compound; system; functional; remark; single stable charge state over the full range of EF in the Si gap [e]
O vacancy with added NH near the interface of HfO2/SiO2 on Si(001) (model 2); 0.0 Å into the Si from interface 1, the upper (001) face of Si against SiO2; TASK; "one site in one model; shallow levels aren't counted"; 0.00
Si dangling bond (backed by three O) with Sb in place of the Si near the interface of SiO2 on Si(110); 4.3 Å into the amorphous SiO2 from interface 2; DFT (r2SCAN); "one site in one model; shallow levels aren't counted"; 0.00